DFT results

Within DFT (LDA), the neutral Lu self-interstitial in La3LuO6 in Cm (30-atom supercell) is found to have a calculated widest DOS gap near the Fermi level E_F of 2.668 eV and a calculated gap between the highest occupied and lowest unoccupied levels of 0.000 eV. An ultrathin sheet of alpha-lead monoxide (number of layers: 2) was studied in RPBE, where its electron affinity χ equals 1.9 eV.